crystal, system, method, remark, bare-substrate work function [eV]
bare Cu(100), "ordered monolayer of the carboxylic acid C19H38O2 (R-COOH → RCOO* + ½ H2, R = octadecyl), 4.51 molecules per nm², 2 per cell", optB88-vdW on rev-vdW-DF2 geometries, not checked against measurements; noisy by about 0.05 eV, 4.83
bare (110)-oriented molybdenum surface, "ordered monolayer of the alcohol C18H38O (R-OH → RO* + ½ H2, R = octadecyl), 3.58 molecules/nm², 1 per cell", optB88-vdW on rev-vdW-DF2 geometries, not checked against measurements; noisy by about 0.05 eV, 4.84
bare (111)-oriented gold surface, "ordered monolayer of the thiol C7H8S (R-SH → RS* + ½ H2, R = benzyl), 3.43 molecules/nm², 1 per cell", BEEF-vdW on rev-vdW-DF2 geometries, not checked against measurements; without the herringbone reconstruction, 5.35
bare (110)-oriented tantalum surface, "ordered monolayer of the phosphonic acid C12H27O3P (R-PO(OH)2 → RPO3* + H2, R = dodecyl), 3.72 molecules/nm², 2 per cell", optB88-vdW on rev-vdW-DF2 geometries, not checked against measurements; noisy by about 0.05 eV, 4.99
bare (111)-oriented silver surface, "ordered monolayer of the thiol C4H10S (R-SH → RS* + ½ H2, R = butyl), 4.63 molecules/nm², 1 per cell", optB88-vdW on rev-vdW-DF2 geometries, not checked against measurements; noisy by about 0.05 eV, 4.78